Q: What does rev-vdW-DF2 give for an ordered monolayer of the phosphonic acid C11H26NO3P (R-PO(OH)2 → RPO3H* + H*, R = 11-aminoundecyl, H* on a surface anion) on bare GaN(10-10) (4.06 molecules per nm², 2 per cell) (remark: this kind of calculation missed its lab check; such tilts were far too large; protons moved, so the layer isn't quite the equation's product)?
A: The mean tilt of the tails from the surface normal is 43.5 degrees.